Simulation summary

Q: What does r2SCAN+rVV10 give for monoclinic W2As3 (space group C2/m, monoclinic)?
A: The formation energy from the elements is -0.12 eV atom⁻¹.

Task: estimate the DFT-r2SCAN result for an isolated As solute atom in η-Ta2N3.
Answer: solution energy of As on the N site 3.65 eV, enthalpy of solution of As substituting for N at the solubility limit 3.65 eV and change in supercell volume on replacing one nitrogen atom with arsenic 12.7 Å^3

Task: estimate the r2SCAN+rVV10 result for trigonal ordered Mg0.2Zn0.8Te (space group P3m1, trigonal).
Answer: formation energy from the elements -0.61 eV atom⁻¹

Task: estimate the DFT-r2SCAN result for the (0001) surface of Ta5Ni8 (space group R-3m) (no spin).
Answer: specific surface energy 2.19 J m-2

Q: What does DFT-HSE06 give for triclinic Zr3Y4O12 (space group P-1, triclinic)?
A: The average volume per atom is 13.2 Å³/atom.

Task: estimate the DFT-r2SCAN result for orthorhombic ScBi3O6 (space group Iba2, orthorhombic).
Answer: density 7.79 g/cm^3 and atomisation energy per atom 4.63 eV atom⁻¹

Q: What does DFT-r2SCAN give for MgPt5Sb (space group P4/mmm)?
A: The shear modulus μ is 74 GPa and the modulus of elasticity is 196 GPa.

Task: estimate the DFT-r2SCAN result for CsPaO3 (space group Pm-3m).
Answer: compression modulus 142 GPa